Calculated properties

[optB88-vdW//rev-vdW-DF2] dissociation of adsorbed CH3OH to adsorbed CH3 and OH on the Ir(111) surface with CO preadsorbed at a coverage of 3.9 nm⁻², cell cross-section 1.03 nm^2 (remark: the same calculation in rev-vdW-DF2 missed its lab check on clean surfaces' barriers): activation energy from the adsorbed reactant = 1.98 eV, reverse activation barrier from the separately adsorbed products = 1.85 eV, apparent activation energy relative to the gas-phase reactant = 1.36 eV, ETS(covered) − ETS(clean), both relative to the gas phase = -0.05 eV
[r2SCAN+rVV10] galena (PbS) (Fm-3m), interstitial C: Bader charge of the C atom in charge state +4 = -0.53 e, Bader charge of the C atom in charge state +1 = -0.79 e, Bader charge of the C atom in charge state -1 = -0.94 e